First-principles data

Within r2SCAN+rVV10, monoclinic (P21/c) HfO2 with Na on 6.25% of the cation sites and compensating vacancies on 4.69% of the O sites (stress-free, one quasi-random Hf30Na2O61 cell) is found to have a mean Bader charge on Na atoms of 0.87 e, a mean Bader charge on Hf atoms of 2.71 e and a mean Bader charge on O atoms of -1.36 e.
tetragonal (P42/nmc) Hf$_{0.5}$Zr$_{0.5}$O$_{2}$:Na with Na at a cation-site fraction of 6.25% and compensating V_O at an O-site fraction of 4.69% (unstressed, disorder represented by a single Hf$_{15}$Zr$_{15}$Na$_{2}$O$_{61}$ quasirandom cell) was studied in r2SCAN+rVV10 (remark: the tetragonal cell is distorted, and is tetragonal only on average), where its mean Bader charge on Na atoms equals 0.88 e, its mean Bader charge on Hf atoms equals 2.73 e, its mean Bader charge on Zr atoms equals 2.69 e and its mean Bader charge on O atoms equals -1.36 e.